At the LDA level, ScI₃ (P6₃/m, no. 176) (started as P63) shows an energy difference ΔE with respect to the P63/m phase of 0.02 meV atom⁻¹.